Ni3PtZn4 intermetallic (I4/mmm) / r2SCAN meta-GGA / magnetic moment: 0.0 μB/atom
Mg4NiO4(OH)2 (P-3m1) / r²SCAN+U+rVV10 (remark: the magnetic order is undecided) / magnetic moment: 0.2 μB/atom
NaPF6 (Fm-3m) / PBE0 / magnetic moment: 0.0 μB/atom
rubidium mercury telluride (Rb2HgTe2) (Ibam) / DFT (PBE) / magnetic moment: 0.0 μB/atom
Ca3Y4Te5Br8 (C2/m) / r²SCAN+rVV10 / magnetic moment: 0.0 μB/atom
Cu2SiSe3 (Cc) / r²SCAN+rVV10 / magnetic moment: 0.0 μB/atom
C5H7S2Cl (Pnma) / r²SCAN+D4 / magnetic moment: 0.0 μB/atom
VFeNi6 intermetallic (Fm-3m) / r²SCAN+rVV10 / magnetic moment: 0.7 μB/atom